Task: estimate the DFT (PBEsol) result for Al6Ir2Pt (Pmmm) (+1% biaxial strain in the (001) plane, other dimensions held).
Answer: mean distance to the nearest neighbour 2.562 Å, shortest distance from Pt to its first shell of neighbours 2.578 Å and longest distance from Pt to its first shell of neighbours 2.833 Å

Q: What does DFT (PBE) give for CuLi (R-3m) (on the lattice of LiAu)?
A: The mean distance to the nearest neighbour is 2.747 Å and the mean distance from the Cu site to its 12 nearest neighbours is 2.848 Å.

Task: estimate the r2SCAN meta-GGA result for TaMo (R-3m) (+4.5% biaxial strain in the (0001) plane, other dimensions held).
Answer: mean distance to the nearest neighbour 2.758 Å, shortest distance from Ta to its first shell of neighbours 2.758 Å and longest distance from Ta to its first shell of neighbours 2.913 Å

Task: estimate the DFT (PBE) result for CdTe (P63/mmc) (on the lattice of MnTe).
Answer: mean distance to the nearest neighbour 2.867 Å and mean distance from the Cd site to its 8 nearest neighbours 2.956 Å

Task: estimate the DFT (PBEsol) result for AlYAs2 (P4/mmm) (on the lattice of ScAlAs2).
Answer: mean distance to the nearest neighbour 2.661 Å and mean distance from the Y site to its 6 nearest neighbours 2.683 Å

Q: What does DFT (PBEsol) give for Al4RuOs (C2/m) (+3.6% shear strain between [010] and [100])?
A: The mean distance to the nearest neighbour is 2.554 Å, the shortest distance from Os to its first shell of neighbours is 2.563 Å and the longest distance from Os to its first shell of neighbours is 3.142 Å.

Task: estimate the DFT (PBE) result for β-Si3N4 (+1.5% biaxial strain in the (0001) plane, other dimensions held).
Answer: mean distance to the nearest neighbour 1.761 Å, shortest distance from Si to its first shell of neighbours 1.761 Å and longest distance from Si to its first shell of neighbours 1.769 Å

Q: What does DFT (PBEsol) give for alpha-W2C (P-3m1) (+1.6% biaxial strain in the (0001) plane, other dimensions held)?
A: The mean distance to the nearest neighbour is 2.130 Å, the shortest distance from W to its first shell of neighbours is 2.130 Å and the longest distance from W to its first shell of neighbours is 2.130 Å.

Q: What does DFT (PBE) give for 4H-ZnS (+3.6% biaxial strain in the (0001) plane, other dimensions held)?
A: The mean distance to the nearest neighbour is 2.391 Å, the shortest distance from Zn to its first shell of neighbours is 2.389 Å and the longest distance from Zn to its first shell of neighbours is 2.425 Å.

Task: estimate the DFT (PBEsol) result for a 2D sheet of NiClI (+2.4% biaxial strain in its plane).
Answer: mean distance to the nearest neighbour 2.524 Å, height between the outermost atoms 2.695 Å, shortest distance from Cl to its first shell of neighbours 2.465 Å and longest distance from Cl to its first shell of neighbours 2.465 Å

Task: estimate the rev-vdW-DF2 result for WMoSeTe2S (P3m1) (+1.5% biaxial strain in the (0001) plane, other dimensions held).
Answer: mean distance to the nearest neighbour 2.585 Å, shortest distance from Se to its first shell of neighbours 2.564 Å and longest distance from Se to its first shell of neighbours 2.564 Å

Task: estimate the DFT (PBE) result for LuAlO3 (R3m) (-3% biaxial strain in the (0001) plane, other dimensions held).
Answer: mean distance to the nearest neighbour 1.919 Å, shortest distance from O to its first shell of neighbours 1.841 Å and longest distance from O to its first shell of neighbours 1.896 Å

Task: estimate the DFT-LDA result for a 2D sheet of Ti2STe2Se (-0.5% biaxial strain in its plane).
Answer: mean distance to the nearest neighbour 2.527 Å, height between the outermost atoms 3.712 Å, shortest distance from Ti to its first shell of neighbours 2.381 Å and longest distance from Ti to its first shell of neighbours 2.744 Å

Q: What does r2SCAN meta-GGA give for Pb2Pd (I4/mcm) (+1% biaxial strain in the (001) plane, other dimensions held)?
A: The mean distance to the nearest neighbour is 2.990 Å, the shortest distance from Pd to its first shell of neighbours is 2.949 Å and the longest distance from Pd to its first shell of neighbours is 3.010 Å.

Task: estimate the r2SCAN meta-GGA result for Hf2MgCaP4 (P4/mmm) (+4.5% shear strain between [110] and [001]).
Answer: mean distance to the nearest neighbour 2.667 Å, shortest distance from Mg to its first shell of neighbours 2.667 Å and longest distance from Mg to its first shell of neighbours 2.692 Å

Q: What does PBE+D3(BJ) give for WTaS2Se2 (P-6m2) (+1.6% uniaxial strain along [11-20], other dimensions held)?
A: The mean distance to the nearest neighbour is 2.501 Å, the shortest distance from S to its first shell of neighbours is 2.436 Å and the longest distance from S to its first shell of neighbours is 2.448 Å.

Q: What does DFT (PBEsol) give for Na3Sb (Pmm2) (on the lattice of Ag3Sb)?
A: The mean distance to the nearest neighbour is 2.911 Å and the mean distance from the Na site to its 12 nearest neighbours is 2.993 Å.

Task: estimate the r2SCAN meta-GGA result for ThO2 (Fm-3m) (+3.6% shear strain between [001] and [110]).
Answer: mean distance to the nearest neighbour 2.392 Å, shortest distance from O to its first shell of neighbours 2.392 Å and longest distance from O to its first shell of neighbours 2.461 Å

Task: estimate the DFT (PBE) result for rutile TiO2 (P42/mnm) (+3% biaxial strain in the (001) plane, other dimensions held).
Answer: mean distance to the nearest neighbour 1.969 Å, shortest distance from O to its first shell of neighbours 1.969 Å and longest distance from O to its first shell of neighbours 2.087 Å

Task: estimate the rev-vdW-DF2 result for PbSi5C5Sn (P3m1) (+1.6% biaxial strain in the (0001) plane, other dimensions held).
Answer: mean distance to the nearest neighbour 2.018 Å, shortest distance from Sn to its first shell of neighbours 2.257 Å and longest distance from Sn to its first shell of neighbours 2.257 Å

Task: estimate the DFT (PBEsol) result for TiMgO3 (R-3) (on the lattice of MgSnO3).
Answer: mean distance to the nearest neighbour 1.949 Å and mean distance from the Ti site to its 6 nearest neighbours 2.034 Å

Task: estimate the DFT (PBE) result for GeZrTi2O8 (Imm2) (on the lattice of HfZrTi2O8).
Answer: mean distance to the nearest neighbour 1.984 Å and mean distance from the Ge site to its 6 nearest neighbours 1.988 Å

Q: What does DFT (PBE) give for AlGaSc3N5 (R3m) (on the lattice of Sc3InAlN5)?
A: The mean distance to the nearest neighbour is 2.221 Å and the mean distance from the Ga site to its 6 nearest neighbours is 2.212 Å.

Task: estimate the PBE+D3(BJ) result for W4S3Se5 (Pm) (+1.2% shear strain between [010] and [001]).
Answer: mean distance to the nearest neighbour 2.460 Å, shortest distance from S to its first shell of neighbours 2.404 Å and longest distance from S to its first shell of neighbours 2.417 Å